Simulation summary

compound & symmetry & method & result \\
\hline
β-zirconium nitride iodide & - & r2SCAN+rVV10 shifted to the HSE06 gap & n$_{⊥c}$ (λ = 589 nm) 2.79; refractive index n$_{c}$ at 589 nm 2.78 \\
CdAt & P$\bar{3}$m1, #164 & r2SCAN shifted to the HSE06 gap+SOC & n$_{⊥c}$ (λ = 589 nm) 2.89; refractive index n$_{c}$ at 589 nm 3.18 \\
C13H18N2O3Sn & P-1 & r2SCAN+rVV10 shifted to the HSE06 gap & 589 nm refractive index along an indicatrix axis inclined at 48° to a 1.65; 589 nm refractive index along an indicatrix axis inclined at 45° to a 1.91; RI at 589 nm (17° from the c axis) 2.21 \\
BaMgMnF7 & P21/c & r2SCAN+U shifted to the HSE06 gap & 589 nm refractive index along an indicatrix axis inclined at 18° to a 1.50; real part of the refractive index for E ∥ b at 589 nm 1.54; RI at 589 nm (22° from the c axis) 1.57 \\